According to HSE06+D3(BJ), In$_6$Te$_5$S in Cm, monoclinic has a volume of 32.6 Å³/atom.

According to DFT (r2SCAN), Y2TeSeF2 in C2/m (+1% biaxial strain in the (010) plane, other dimensions held) has a calculated smallest direct gap of 1.280 eV.

At the PBEsol+D3(BJ)-ATM level, Na$_2$KRbSe$_2$ in P4mm, tetragonal shows an elastic constant C13 of 19.17 GPa, an elastic constant C33 of 39.84 GPa, an elastic constant C44 of 10.38 GPa, a Poisson's ratio (Hill average) of 0.286, a longitudinal speed of sound in a polycrystal of 3.572 km/s and a transverse speed of sound in a polycrystal of 1.955 km/s.

According to BEEF-vdW, Al$_4$Zr$_5$Hf$_3$ in Cm, monoclinic has a formation energy of -0.22 eV/atom.